DFT results

When triclinic CuEr2Ge4O12 in P-1 is calculated with r2SCAN+U, the mean Bader charge (Er) is 2.27 e, the mean Bader charge (Cu) is 1.29 e, the mean Bader charge (Ge) is 2.49 e and the mean Bader charge (O) is -1.32 e.

We ran r2SCAN+rVV10 on TlTaOBr2Cl2 in C2 and found that its mean Bader charge (Tl) is 0.74 e, its mean Bader charge (Ta) is 2.69 e, its mean Bader charge (O) is -1.16 e, its mean Bader charge (Br) is -0.54 e and its mean Bader charge (Cl) is -0.60 e.

We ran r2SCAN on orthorhombic SnY in Cmcm and found that its mean Bader charge (Y) is 1.53 e and its mean Bader charge (Sn) is -1.53 e.

We ran r2SCAN on tetragonal Ag4AuY5 in P4/mmm and found that its mean Bader charge (Y) is 1.62 e, its mean Bader charge (Ag) is -1.56 e and its mean Bader charge (Au) is -1.85 e.

We ran r2SCAN on orthorhombic Ge5Ir3Y2 in Cmc2_1 and found that its mean Bader charge (Y) is 1.72 e, its mean Bader charge (Ir) is -1.30 e and its mean Bader charge (Ge) is 0.09 e.

We ran r2SCAN+rVV10 on orthorhombic BaRuSi in Cmcm and found that its mean Bader charge (Ba) is 1.07 e, its mean Bader charge (Ru) is -1.03 e and its mean Bader charge (Si) is -0.04 e.

We ran r2SCAN on hexagonal As2Hf6Ru in P-62m and found that its mean Bader charge (Hf) is 1.03 e, its mean Bader charge (Ru) is -2.42 e and its mean Bader charge (As) is -1.87 e.

When monoclinic Br5Hg2K2 in C2/m is calculated with r2SCAN+rVV10, the mean Bader charge (K) is 0.86 e, the mean Bader charge (Hg) is 0.55 e and the mean Bader charge (Br) is -0.56 e.

When defect chalcopyrite CoGa2S4 is calculated with r2SCAN, the mean Bader charge (Co) is 0.95 e, the mean Bader charge (Ga) is 1.31 e and the mean Bader charge (S) is -0.89 e.

We ran r2SCAN+U on trigonal K3NaO9Pu2 in P-3m1 and found that its mean Bader charge (K) is 0.87 e, its mean Bader charge (Na) is 0.89 e, its mean Bader charge (Pu) is 2.73 e and its mean Bader charge (O) is -0.99 e.

When Th6Mn23-type Fe23Zr6 is calculated with r2SCAN, the mean Bader charge (Zr) is 1.36 e and the mean Bader charge (Fe) is -0.35 e.

When C10H11N3O4 in P-1 is calculated with r2SCAN+rVV10, the mean Bader charge (C) is 0.57 e, the mean Bader charge (H) is 0.22 e, the mean Bader charge (O) is -1.25 e and the mean Bader charge (N) is -1.05 e.

We ran r2SCAN+rVV10 on orthorhombic C10H8N6Se2Zn in Cmce and found that its mean Bader charge (Zn) is 1.35 e, its mean Bader charge (C) is 0.59 e, its mean Bader charge (N) is -1.37 e, its mean Bader charge (H) is 0.12 e and its mean Bader charge (Se) is 0.02 e.

We ran r2SCAN+rVV10 on monoclinic Cr3Nb5Se20 in Pm and found that its mean Bader charge (Cr) is 1.23 e, its mean Bader charge (Nb) is 1.65 e and its mean Bader charge (Se) is -0.60 e.

We ran r2SCAN on monoclinic KEu(SO4)2·H2O in P2_1/c and found that its mean Bader charge (K) is 0.91 e, its mean Bader charge (Eu) is 2.25 e, its mean Bader charge (H) is 0.64 e, its mean Bader charge (S) is 4.09 e and its mean Bader charge (O) is -1.40 e.

When Zr3CoNiAuAl3 in P-6 is calculated with r2SCAN, the mean Bader charge (Zr) is 1.52 e, the mean Bader charge (Co) is -2.03 e, the mean Bader charge (Ni) is -3.02 e, the mean Bader charge (Au) is -2.55 e and the mean Bader charge (Al) is 1.02 e.